Calculated properties

Crystal; Symmetry; Case; Theory; Remark; Result
α-cristobalite SiO2(101) with 4.9 single silanols per nm²; -; "band of the rock of CH3 bonded to C (mixed with the rock of CH2 bonded to C and N; the 3rd highest in wavenumber of 3 such; one mode per cell) at the reacting site after the step O-H* + Hf(NEtMe)4 → O-Hf(NEtMe)3* + HNEtMe, 1.6 nm² cell"; rev-vdW-DF2; "such values missed their lab check in r2SCAN+rVV10; the product may have lower forms"; harmonic vibrational wavenumber ν̃ 770 cm-1
hydrogen-terminated silicon (100)-(2×1) with one hydrogen atom at each end of every dimer; -; band of the bend of SiH bonded to three Si (4 modes per cell) at the reacting site after the step Si-H* + Hf(NEtMe)4 → Si-Hf(NEtMe)3* + HNEtMe, 1.2 nm² per periodic cell; r2SCAN+rVV10; the product may have lower forms; "harmonic freq. (intensity-weighted avg.) 621 cm-1; harmonic wavenumber after deuteration (H → D) 459 cm-1"
NH2/NH-terminated β-Si3N4(0001) (6.0 NH2 nm⁻², 6.0 NH nm⁻²); -; "band of the rock of CH3 bonded to O (mixed with the bend of NH bonded to two Si; 7 modes per cell) at the reacting site after the step N-H* + Hf(OMe)4 → N-Hf(OMe)3* + MeOH, 1.5 nm² per periodic cell"; PBEsol; "such values missed their lab check in r2SCAN+rVV10; the product may have lower forms"; harmonic freq. (intensity-weighted avg.) 1136 cm-1
monoclinic hafnium(IV) oxide; P21/c, #14; Y incorporated on the Hf sublattice next to C incorporated on the O sublattice (Y_Hf–C_O), charge +3, at a 3-fold site of O, C1 symmetry, local vibrational mode: the highest of 2, mainly a stretch of O-C; PBEsol at r2SCAN's lattice; its lab check passed, but had no case like this; ω_harm 1382 cm-1